First-principles data

Crystal; Symmetry; Case; Method; Remark; Result
IGZO; R3m; Al incorporated on the Ga sublattice (Al_Ga); DD-RSH-CAM; -; "Al–O nearest-neighbour bond length for charge +2 1.75 Å; off-centre displacement of the Al atom at charge +2 0.32 Å; Al–O nearest-neighbour bond length for charge +1 1.81 Å; off-centre displacement of the Al atom at charge +1 0.11 Å; Al–O nearest-neighbour bond length for charge 0 1.85 Å; off-centre displacement of the Al atom at charge 0 0.01 Å"
HfZrO4; P21; Al on Zr's site, an ordered alloy; HSE06; -; "Al–O nearest-neighbour bond length for charge +1 1.83 Å; off-centre displacement of the Al atom at charge +1 0.46 Å; Al–O nearest-neighbour bond length for charge -1 1.90 Å; off-centre displacement of the Al atom at charge -1 0.26 Å"
tetragonal lead(II) titanate; -; Al incorporated on the Pb sublattice (Al_Pb); r2SCAN; -; "Al–O nearest-neighbour bond length for charge +1 1.80 Å; off-centre displacement of the Al atom at charge +1 1.30 Å; Al–O nearest-neighbour bond length for charge 0 1.80 Å; off-centre displacement of the Al atom at charge 0 1.32 Å"
LiNbO3-type lithium metatantalate; -; Al incorporated on the Li sublattice (Al_Li); r2SCAN; -; "Al–O nearest-neighbour bond length for charge +2 1.90 Å; off-centre displacement of the Al atom at charge +2 0.20 Å"
rutile TiO2; P42/mnm; interstitial Al; DD-RSH-CAM; this charge state isn't settled; "Al–O nearest-neighbour bond length for charge +3 1.76 Å; Al–O nearest-neighbour bond length for charge +2 1.76 Å"
ferroelectric LiNbO3; R3c; interstitial Al; HSE06; the guest may have taken a host atom's site; "Al–O nearest-neighbour bond length for charge +3 1.90 Å; Al–O nearest-neighbour bond length for charge +2 1.90 Å; Al–O nearest-neighbour bond length for charge +1 1.82 Å"
bixbyite scandium sesquioxide; -; Al incorporated on the Sc sublattice (Al_Sc), Wyckoff 8a site, 6-fold coordinated by O, mean neighbour distance 2.12 Å; r2SCAN; -; "Al–O nearest-neighbour bond length for charge +1 1.90 Å; off-centre displacement of the Al atom at charge +1 0.09 Å"
lead zirconate titanate 50/50; R3m; Al incorporated on the Ti sublattice (Al_Ti); DD-RSH-CAM; -; "Al–O nearest-neighbour bond length for charge +1 1.80 Å; off-centre displacement of the Al atom at charge +1 0.35 Å; Al–O nearest-neighbour bond length for charge -1 1.90 Å; off-centre displacement of the Al atom at charge -1 0.06 Å"